First-principles data

Within HSE06 on r2SCAN geometries, an O atom (bonded to 2 In and 2 Ga; 3.88 Å from the defect) at interstitial H (charge +1; as a hydroxyl; nearest metals Ga at 2.3 Å, Ga at 2.6 Å, Ga at 2.8 Å, Ga at 2.8 Å and Ga at 2.8 Å) in amorphous InGaO_x (In/Ga = 1/5) (remark: such values missed their lab check; a learned potential made the glass) is found to have a ¹⁷O quadrupolar coupling constant C_Q of 2.70 MHz.
An In atom (bonded to 5 O; 3.68 Å from the defect) at interstitial H (charge -1; as H on metal; nearest metals Ga at 1.7 Å, Ga at 1.9 Å, In at 3.3 Å, Ga at 3.4 Å and Ga at 3.4 Å) in amorphous In-Ga oxide (In:Ga = 1:2) was studied in LAK on r2SCAN geometries (remark: such values missed their lab check, which had only other elements; a learned potential made the glass; usually not the lowest form at this charge), where its ¹¹⁵In quadrupole coupling C_Q (eQV_zz/h) equals 242 MHz.
Within ωB97M-V//r2SCAN+rVV10, the etch step *PH2 + *PH → *P + PH3(g) (PH3 forming from PH2 and a neighbouring PH; once the site has reacted with 3 HBr) on clean (110) surface of InP (cell area 1.47 nm²) (remark: not checked against measurements; a better way to the gas may need less; other bonds change too; the reference surface relaxed to a lower form) is found to have a desorption energy of the volatile product of 1.13 eV.
a substitutional Se on the site of a threefold N with two Si and one Ga neighbours, near the Si3N4/polar Al0.25Ga0.75N interface (1.4 Å on the a-Si3N4 side of interface 1, Al0.25Ga0.75N(0001) metal face) was studied in HSE (remark: one site in one model; one charge is only metastable; the glass itself may hold the carrier; the carrier is trapped on other atoms nearby; this method missed its lab check), where its (+1/0) charge transition level above the VBM of Al0.25Ga0.75N equals 0.67 eV.
A free-standing 1.05 nm diameter [100] nanowire of Al3Hf [I4/mmm] (D022 structure, 20 atoms per repeat, as Al15Hf5) was studied in PBEsol on rescaled r2SCAN geometries (remark: not checked against measurements; partly reconstructed from the ideal cut), where its E − E_bulk per atom at 0 K equals 0.797 eV/atom and its (E − E_bulk)/A at 0 K (A the nominal surface area) equals 1.98 J m-2.
P substituting for Mo at a ⟨100⟩ edge dislocation in Mo [Im-3m] (b = ⟨100⟩, line direction ⟨011⟩, slip plane (011), defect spacing of 8.9 Å along the line) was studied in RPBE on PBEsol geometries (remark: the same calculation in r2SCAN missed its lab check in other metals), where its binding energy to the dislocation (positive = attractive) equals 2.55 eV.
Within r2SCAN+rVV10, the band of the twist of CH2 bonded to C and Ir (mixed with the wag of CH2 bonded to C and Ir; wag of CH2 bonded to two C; one mode per cell) at the reacting site after the step Ru(EtCp)2 → C14H17Ru* + H* (Ru(EtCp)2 dissociates at a C-H bond of an ethyl's CH3) on clean (111) surface of iridium (simulation cell of 1.0 nm²) (remark: such values missed their lab check in r2SCAN+rVV10; the product may have lower forms) is found to have a harmonic normal-mode frequency of 1129 cm⁻¹.
Al6Re [Cmcm] (Re-rich by 0.2 at.%) was studied in PBEsol + dilute-defect thermodynamics (remark: the same calculation in r2SCAN missed its lab check on diffusion in compounds; a lower path may exist; may not be converged with the cell's size), where its Ea,eff(V_Re, ∥b, 300 °C), formation + migration equals 6.83 eV.
Within HSE, the Mo_Ga defect in zinc-blende GaAs (charge-state-specific ground-state geometry) (remark: the spin is unsure; a charge isn't stable at this strain) is found to have a thermodynamic transition level ε(0/-1) relative to the valence band maximum at a hydrostatic volumetric strain of +1.5% of 1.243 eV, an ε(0/-1) − E_VBM at +2% (001) biaxial strain, lowest-energy orientation of 1.126 eV and a defect level E(0/-1) − Ev in the most stable orientation, uniaxially stressed along [110] to +1% strain of 1.212 eV.
Within RPBE, Al3Sc [Pm-3m] (L1_2, 4 GPa constant pressure, shear in the [11-2] direction on the (111) plane, other stress components relaxed, stress and strain referenced to the state under pressure) is found to have a τ_true(γ = 19.9%) of 6.90 GPa, a τ_true(γ = 21%) of 6.90 GPa, a τ_true(γ = 22.8%) of 6.67 GPa and a τ_true(γ = 24.5%) of 6.09 GPa.
Within r²SCAN, wurtzite GaN with Zn on 25% of the cation sites and Ge on 25% of the cation sites (stress-free, one quasi-random Ga24Zn12Ge12N48 cell) (remark: not checked against measurements) is found to have a piezoelectric coupling coefficient kt^2 of 1.0 %.
Within r2SCAN+rVV10, the ligand transfer F* + BCl3 → Cl* + BFCl2, which hands Cl to a top Ga atom (originally bonded to 3 F and 2 O) on fluorinated β-Ga2O3(010), θ(F) = 11.6 nm⁻² (cell area 1.37 nm²) (remark: not checked against measurements; the surface is metastable, as it has a lower form) is found to have an E_ads before reaction (negative = bound) of -1.56 eV.
Within harmonic transition-state theory on optB88-vdW//rev-vdW-DF2, the reaction CH2NCH2* → CH2NCH* + H* on Al/Cu-terminated η2-CuAl(001) (axes b < c < a) (remark: the same calculation in rev-vdW-DF2 missed its lab check on barriers; only an estimate, as no saddle converged) is found to have a log₁₀ of the forward rate constant kf (s⁻¹) at 200 °C of 4.0, a log₁₀ of the forward rate constant kf (s⁻¹) at 300 °C of 5.6, a log₁₀ of the forward rate constant kf (s⁻¹) at 400 °C of 6.7 and a log10 of the backward rate constant in site⁻¹ s⁻¹ at 300 °C and unit coverages of 8.3.
Within r2SCAN-D4//ωB97X-D3(BJ), the product adduct in the gas-phase ligand-exchange reaction of SiHCl2CH2CH3 with Zn(C2H5)2 to give SiHCl(CH2CH3)2 and Zn(C2H5)Cl (singlet state) (remark: not checked against measurements) is found to have an enthalpy change from the free reactants at 298 K of -101.5 kJ mol⁻¹.
A C atom (bonded to 3 H and Zn, and to Hf of the surface) of intact adsorbed ZnMe2 on hydroxylated monoclinic HfO2(-111), with 2.3 terminal OH and 2.3 bridging OH per nm² (coverage 0.76 per nm²) was studied in HSE06 ΔSCF on r2SCAN+rVV10 geometries (remark: its lab check passed, but had no case like this), where its binding energy Eb of the carbon 1s level with respect to the vacuum level of the surface without adsorbates (calibrated to one measured line) equals 288.76 eV.
The Na_i defect in ordered AlSb0.75As0.25 [P-43m] (chemically ordered alloy, growth conditions giving the lowest formation energy, Δμ(Na) = -0.67 eV with respect to elemental Na) was studied in r2SCAN+rVV10 with HSE06 band edges (remark: a lower state may be missing; not checked against measurements), where its formation energy in the +1 charge state with the Fermi level at the valence band maximum equals -0.18 eV and its ΔHf (EF = E_VBM + Eg/2) equals 0.53 eV.